First-principles data

the gas-phase dissociative electron attachment e⁻ + SiF2(NHMe) → SiF2⁻ + NHMe / PBE0-D3(BJ)//ωB97X-D3(BJ) (remark: not checked against measurements) / thermochemical threshold energy at 0 K 1.91 eV
the gas-phase dissociative electron attachment e⁻ + HfCl3(dmp) → HfCl3⁻ + dmp, dmp: 3-dimethylaminopropyl / r²SCAN-D4//ωB97X-D3(BJ) (remark: not checked against measurements) / thermochemical threshold energy at 0 K 2.77 eV